{"compound": "Ga2AlN2P", "space_group": "Imm2", "system": "biaxially strained by +1% in the (010) plane, cell otherwise fixed", "method": "B1WC", "onset of strong absorption (10 per μm) [eV]": 3.771, "reflectance at 589 nm [%]": 20.73, "refractive index at 589 nm": 2.672, "extinction coefficient at 589 nm": 0.022, "refractive index at 193 nm": 2.829, "extinction coefficient at 193 nm": 1.857}
{"compound": "TeAsBr", "space_group": "P2_1/m", "method": "LDA", "remark": "doubtful: it includes the strain energy of another functional's geometry", "formation energy [eV per atom]": -0.34}
{"compound": "La3Zr3Pd8", "space_group": "R3", "system": "at the lattice parameters of La3Y3Pd8", "method": "r2SCAN", "mean distance to the nearest neighbour [Å]": 2.740, "mean distance from the Zr site to its 10 nearest neighbours [Å]": 3.064}
{"compound": "MoVPt2S8", "space_group": "P2", "system": "at the lattice parameters of MoVPt2Se8", "method": "PBEsol+DMFT", "largest lasting moment of a d shell in the paramagnet [μB]": 0.979, "largest instantaneous moment of a d shell [μB]": 1.991, "mass enhancement of the quasiparticles": 1.945}